Computed values

## dimagnesium tricarbide (C2/m)
DFT (LDA) results
formation energy: 0.3 eV/atom
measured: Mg2C3 (Pnnm): formation enthalpy 79.5 kJ/mol (298 K)

## Ba2IrCuZn4 (Amm2)
PET-MAD-S 1.6 (machine-learned potential) results
V/N: 22 A^3/atom

## LaAlO (P4/nmm)
DFT (r2SCAN) results
V/N: 23 A^3/atom

## Hf4GaC2Te (P-6m2)
vdW-DF-cx results
electronic DOS in a window of about ±0.2 eV centered on the Fermi energy: 0.214 states/eV per atom

## CsRb3Cu2Sn2 (Pm), +1% biaxial strain in the (010) plane
DFT-PBEsol results
unit-cell parameter a: 6.269 Å
b: 6.688 Å
lattice parameter c: 8.047 Å
calculated density: 4.027 g cm⁻³
mean nearest-neighbour distance: 3.081 Å
shortest Sn–X distance (X in the first shell): 2.487 Å

## Mn4Pd3Ni (I4/mmm), constrained to the Mn4Co3Ni lattice
DFT-PBEsol results
theoretical band gap: 0.0 eV

## Sc4WMn5 (P4/mmm)
DFT-PBEsol results
magnetic moment: 0.5 Bohr magnetons per atom

## Rb2LiNiF6 (Fm-3m), FM
DFT-PBEsol results
unit-cell parameter a: 8.081 Å
calculated density: 4.412 g cm⁻³
mean nearest-neighbour distance: 2.113 Å